{"compound": "InAlP2 (P-4m2) with 3.12% of the P sites occupied by Ge (6.8×10²⁰ cm⁻³)", "system": "ordered alloy, periodic array of neutral dopants, at the undoped r2SCAN lattice, no spin-orbit coupling", "method": "TASK on r2SCAN geometries", "remark": "not checked against measurements", "E_C(doped) − E_C(undoped) with the host cores aligned [eV]": 0.017, "Bloch character retained by the conduction band edge [%]": 99, "projection of the CBM state onto Ge [%]": 1.0, "spin splitting at the bottom of the conduction band (E_minority − E_majority) [eV]": 0.014}
{"compound": "c-Si (Fd-3m) containing 1.5×10²¹ Mg atoms per cm³ on lattice sites (3.12 at.%)", "system": "periodic array of neutral dopants, at the undoped r2SCAN lattice, no spin-orbit coupling", "method": "TASK on r2SCAN geometries", "remark": "not checked against measurements; its carriers are neither clearly free nor bound", "E_C(doped) − E_C(undoped) with the host cores aligned [eV]": 0.169, "Bloch character retained by the conduction band edge [%]": 92, "projection of the CBM state onto Mg [%]": 1.0}